Sb on Al's site in α-Al2O3 in R-3c (charge -3, spin 1/2, about C1 symmetry, nucleus: O with 4 Al at 1.82 to 2.00 Å, 3.0 Å from the atom with the most spin) was studied in r2SCAN on HSE06 geometries (remark: this charge is never the stable one), where its e²qQ/h for ¹⁷O equals 2.15 MHz and its Voronoi spin population of the atom equals 0.085 electrons.
Within r2SCAN on HSE06 geometries, interstitial Pt in α-quartz SiO2 in P3221 (charge +1, spin 1/2, about C2 symmetry, nucleus: O with 2 Si at 1.61 to 1.63 Å, 2.67 Å from the atom with the most spin, mean of 2 alike) is found to have an e²qQ/h for ¹⁷O of -5.35 MHz and a Voronoi spin population of the atom of 0.024 electrons.
Cr on Hf's site in monoclinic HfO2 in P21/c (charge +1, spin 1/2, about C1 symmetry, nucleus: O with 1 Cr at 1.83 Å and 2 Hf at 2.10 to 2.12 Å, 1.83 Å from the atom with the most spin) was studied in r2SCAN on HSE06 geometries, where its e²qQ/h for ¹⁷O equals -3.68 MHz and its Voronoi spin population of the atom equals -0.013 electrons.
Within r2SCAN on HSE06 geometries, Al on Ga's site next to a vacancy of Ga in InGaZnO4 in P2/m (Ga and Zn ordered in rows, charge -2, spin 1/2, about Cs symmetry, nucleus: O with 1 Al at 1.81 Å and 2 Zn at 1.90 Å, 2.57 Å from the atom with the most spin) is found to have an e²qQ/h for ¹⁷O of 3.13 MHz and a Voronoi spin population of the atom of 0.205 electrons.